* Cd3ZnS2Se2 (space group R3m): DFT-PBEsol lattice parameter a 4.116 Å, lattice constant c 40.87 Å, density ρ 5.188 g cm⁻³, nearest-neighbor distance averaged over all atoms 2.489 Å, shortest Se–neighbor distance in the first coordination shell 2.596 Å, d_max from Se to its first coordination shell 2.622 Å
* GeBi2Sb2Te7 (space group P-3m1): LDA (VWN) (remark: doubtful: the gap is so narrow that the bands may be inverted) directionally averaged hole effective mass (harmonic mean) 0.063 mₑ
* NbMo2 (space group P-3m1): PET-OMat-S (machine-learned potential) lowest q = 0 optical phonon frequency ν_opt (minus sign if imaginary) 197.2 cm⁻¹
* Y2InN3 (space group Immm): SevenNet-0+D3(BJ) (machine-learned potential) formation energy from the elements -1.23 eV atom⁻¹
* WMo2ReS8, two-dimensional crystal, biaxial in-plane strain ε = -2.4%: DFT-PBE E_vac − EF 4.22 eV
* Mo4Te7S (space group Cm), -3% biaxial strain in the (001) plane: HSE06@PBE theoretical band-gap energy 0.81 eV
* β-germanium nitride (space group P63/m): DFT-PBE theoretical minimum direct band gap 2.201 eV
* ScInN2 (space group P3m1): DFT-PBE (remark: doubtful) directionally averaged hole effective mass (harmonic mean) 0.548 mₑ